First-principles data

The (10-11) surface of Cu3CdZnIn in R3m was studied in learned potential, on a structure that it relaxed and DFT didn't, where its adsorption energy of CH3 by a learned potential, which relaxed the structure equals 0.60 eV.